DFT results

Within r2SCAN on r2SCAN+rVV10 geometries, a surface Si atom (bonded to 2 Si and 3 Ti, and to S of the adsorbate; 0.1 Å below the adsorbate-free surface's top heavy atom) beside adsorbed atomic S on bare C54-TiSi2(001) (coverage 0.64 per nm²) (remark: the thin slab distorts; the surface is metastable, as it has a lower form) is found to have an initial-state Bader charge of Si (no core hole) of 0.02 e and a Bader charge of Si with the core hole (hole charge included) of -0.70 e.
Within ωB97M-V//r2SCAN+rVV10, the reaction Mg* + 2 F* + 2 H(Me2amd)(g) → Mg vacancy + Mg(Me2amd)2(g) + 2 HF(g) (Me2amd = N,N'-dimethylacetamidinate) at a top Mg atom (originally bonded to 5 F) on MgF2(110) (1.58 nm² cell) (remark: r2SCAN+rVV10 missed its lab check on which materials etch) is found to have a ΔE_overall per atom removed of 6.18 eV.
polar orthorhombic (Pca21) Hf0.5Zr0.5O2 with Sc on 9.38% of the cation sites and V on 9.38% of the cation sites (stress-free, one quasi-random Hf13Zr13Sc3V3O64 cell) was studied in r2SCAN+rVV10, where its calculated density equals 7.502 g/cm³ and its effective polar phonon wavenumber equals 263 cm⁻¹.
The reaction O-SiCl3* + H2O2 → O-SiCl2(OOH)* + HCl (co-reactant's ligand exchange; following O-H* + SiCl4 → O-SiCl3* + HCl; the grafted Si is bonded to one O of the surface) on α-cristobalite SiO2(101) with 4.9 single silanols per nm² (1.63 nm² cell) was studied in r2SCAN+rVV10, where its lower bound on the imaginary frequency of the transition state equals 291 cm⁻¹.